Computed values

Formula & Method & d$_{min}$(B–Rh), adsorbate B to surface Rh [Å] & d$_{min}$(H–Rh), adsorbate H to surface Rh [Å] & Longest B–H bond in the adsorbed species [Å] \\
\hline
BH$_{2}$ on Rh(111) & rev-vdW-DF2 & 2.08 & 1.63 & 1.51 \\